Calculated properties

When a neutral Mo vacancy defect in ordered Ta1.5Nb0.5Mo (No. 123) (24-atom cell, chemical potentials of the pure elements) is calculated with hybrid DFT (HSE06) (remark: doubtful: it includes the strain energy of another functional's geometry), the formation energy is 3.42 eV.

When the (001) surface of Mg2Si (Pnma) (12.0 Å film) is calculated with DFT (r2SCAN), the average distance from each atom to its closest neighbor is 2.675 Å, the z_max − z_min of the slab's atomic positions is 10.14 Å and the separation of the closest pair of atoms is 2.634 Å.

We ran r²SCAN+SOC on the (0001) surface of V2WMo2 (R-3m) (13.3 Å film) and found that its work function φ is 3.90 eV.

We ran DFT-PBEsol on Li on the Si site (site 1 of 2) in iron disilicide (No. 64) (1/16 substitution) and found that its total spin moment per cell is 1.001 μ_B and its largest atomic spin magnetic moment is 0.443 μ_B.

We ran hybrid DFT (HSE06) on a (100) thin film of SrInN (≈10-Å-thick layer with the outermost In substituted by Li, indices in the ordered crystal's lattice basis) (remark: doubtful: the run may have ended in a false, metastable or unconverged electronic or spin state) and found that its work function φ is 2.47 eV.

When VRh5 (No. 38) is calculated with DFT-PBEsol, the V/N is 13.3 Å3/atom.

We ran mBEEF on SrNi4O8 (R-3m) and found that its density of states within about 0.4 eV of the Fermi energy is 0.477 states/eV per atom, its spin polarization near the Fermi level is 48.54 % and its largest atomic spin magnetic moment is 1.446 μ_B.

We ran rVV10 on Bi substituting for Sn (site 2 of 3) in Sn5Te7 (P-3m1) (1 in 15) and found that its substitution energy is 0.03 eV.